Calculated properties

DFT (r2SCAN) run on Ca5(PO4)3Br [P63/m] finished: ρ_calc = 3.37 g/cm3, formation energy ΔE_cp relative to the most competing phases = -13 meV per atom, cohesive energy per atom = 5.77 eV per atom; vs observed: density = 3.376 g/cm³ (apatite, X-ray density, from lattice parameters)
DFT (r2SCAN) run on orthorhombic OsSc3C4 [Immm, #71] finished: ρ_calc = 6.72 g/cm3, formation energy ΔE_cp relative to the most competing phases = 1 meV per atom, cohesive energy per atom = 6.87 eV per atom, Fermi-level density of states = 0.28 per eV per atom
r2SCAN+rVV10 run on cubic SnKCl3 finished: ρ_calc = 2.65 g/cm3, formation energy ΔE_cp relative to the most competing phases = 113 meV per atom, cohesive energy per atom = 3.22 eV per atom
r2SCAN+rVV10 run on monoclinic CaLi2I4 [C2/m, #12] finished: ρ_calc = 3.75 g/cm3, formation energy ΔE_cp relative to the most competing phases = 23 meV per atom, cohesive energy per atom = 3.16 eV per atom
r2SCAN+rVV10 run on tetragonal MgKP [P4/nmm, #129] finished: ρ_calc = 2.12 g/cm3, formation energy ΔE_cp relative to the most competing phases = -172 meV per atom, cohesive energy per atom = 2.91 eV per atom
r2SCAN+rVV10 run on rhombohedral Ac2PbI2 [R-3m, #166] finished: ρ_calc = 6.84 g/cm3, formation energy ΔE_cp relative to the most competing phases = -18 meV per atom, cohesive energy per atom = 4.08 eV per atom
DFT (r2SCAN) run on trigonal ZnLiNaS2 [P3m1, #156] finished: ρ_calc = 2.91 g/cm3, formation energy ΔE_cp relative to the most competing phases = -14 meV per atom, cohesive energy per atom = 3.26 eV per atom; vs observed: ZnLiNaS2 (P-3m1): density = 2.885 g/cm³ (calculated from X-ray cell)
DFT (r2SCAN) run on Fe5CoGa2 [Pbam] finished: ρ_calc = 8.21 g/cm3, formation energy ΔE_cp relative to the most competing phases = 24 meV per atom, cohesive energy per atom = 4.35 eV per atom, Fermi-level density of states = 0.37 per eV per atom